First-principles data

According to HSE, Cl4 I2 Rb2 Te1 (No. 87) has a me* of 0.74 mₑ.
According to GGA-PBEsol, cubic perovskite RbCaH3 has a me* of 0.48 mₑ.